InGaZnO4 in a low-density amorphous state at 5.24 g/cm³, O atom (neighbours In at 2.11 Å (which has 6 O), In at 2.16 Å (5 O), In at 2.17 Å (6 O), In at 2.37 Å (6 O)), melt-quench model no. 8, without defects
functional: r2SCAN ΔSCF
remark: not checked against measurements; a learned potential made the glass
O 1s binding energy relative to the average for oxygen in the defect-free film: -0.22 eV